With PBEsol, we obtain for Zn3Si5 [No. 166] (remark: without LO-TO splitting) a highest optical phonon frequency at Γ of 311 cm⁻¹.
With PBEsol, we obtain for PdMn2Ti3 [No. 123] (lattice parameters set to Hf3Mn2Pd values) (remark: without LO-TO splitting) a highest optical phonon frequency at Γ of 295 cm⁻¹.